Calculations on a Ga atom (bonded to 4 O; 3.22 Å from the defect) at an O vacancy (charge +2; the missing O was bonded to 1 In and 2 Ga; nearest metals Ga at 1.7 Å, Ga at 2.3 Å, In at 2.5 Å, Ga at 3.0 Å and Ga at 3.2 Å) in amorphous ternary oxide containing indium and gallium in a mole ratio of 1 to 5 with r2SCAN (remark: not checked against measurements; a learned potential made the glass; without the cell's charged background, about 0.2 eV higher per unit of positive charge; with the core hole its sign may differ) yield a Ga 1s binding energy shift in the initial-state approximation, relative to the Ga mean in the pristine film of -0.18 eV and an initial-state Ga 1s core-level binding energy shift relative to the same atom in the defect-free structure of 0.27 eV.